- SiGe in P-3m1: GGA-PBEsol cell volume per atom 21.3 Å3/atom
- Ti5Fe in P4/mmm: HSE cell volume per atom 15.7 Å3/atom